{"compound": "substrate-free HfO2 film 6 cation layers thick, cut parallel to the (-111) plane of the monoclinic P21/c crystal", "system": "bare, doped with 1 Nb for Hf and 1 N for O per 44 Å² cell, dopants in the middle layers", "method": "r2SCAN+rVV10", "remark": "not checked against measurements", "mean effective co-ordination number of niobium": 6.0, "average Nb bond length [Å]": 2.048, "average net Bader charge per Nb atom [e]": 2.76, "mean number of cations bound to N": 4, "average N bond length [Å]": 2.150, "average net Bader charge per N atom [e]": -1.59}